Within r2SCAN+rVV10, the (101) surface of Ta5W (space group C2/m) is found to have a workfunction of 4.96 eV.